Computed values

palladium copper germanide PdCu<sub>47</sub>Ge<sub>6</sub> (P1), (0 0 1) surface plane
functional: the study of adsorption in HSE06 (starting from r²SCAN's structures)
remark: on one of two sides that nearly tie
adsorption energy of H by HSE06: -0.36 eV
adsorption energy of H less that of CO by HSE06: 0.53 eV